{"compound": "Mg₂Ca₂SeS₃", "space_group": "Amm2, no. 38", "method": "HSE", "volume per atom [Å^3/atom]": 23.0}
{"compound": "Al₂In₄AsSb₅", "space_group": "P3m1, no. 156", "system": "(0001) biaxial strain, ε = -2%", "method": "TM", "volume per atom [Å^3/atom]": 30.7}
{"compound": "Pt₂Nb₂Ca", "space_group": "I4/mmm, no. 139", "method": "r2SCAN+SOC", "average DOS within approximately ±0.2 eV of the Fermi level [states/eV per atom]": 0.855}
{"compound": "In₆Zn₃HfLa₂", "space_group": "C2/m, no. 12", "method": "WC", "remark": "doubtful: it includes the strain energy of another functional's geometry", "ΔH_mix relative to HfZnIn₂ (P4/mmm) and LaZnIn₂ (P4/mmm) [meV atom⁻¹]": 12.96}
{"compound": "AlCu", "space_group": "P4₂/mmc, no. 131", "method": "GGA-PBEsol", "room-temperature resistivity [uOhm cm]": 6.7, "experimental value": "AlCu (C2/m): resistivity 11.4 μΩ cm"}
{"compound": "Cu₂BaO₂", "space_group": "I4₁/amd, no. 141", "system": "+4.5% shear, axes [001] and [100]", "method": "GGA-PBEsol", "minimum optical phonon frequency ω_min at the Γ point (imaginary modes negative) [1/cm]": 45.88}
{"compound": "TiSi₃C₄", "space_group": "P4̄m2, no. 115", "method": "r²SCAN", "minimum optical phonon frequency ω_min at the Γ point (imaginary modes negative) [1/cm]": 188.8, "mean κ_lat (T = 300 K) [W/(m K)]": 133.0, "c-axis lattice thermal conductivity at room temperature [W/(m K)]": 68.69}
{"compound": "SnSrSSe", "space_group": "Pmm2, no. 25", "method": "PET-OMat-S (machine-learned potential)", "volume per atom [Å^3/atom]": 29.0}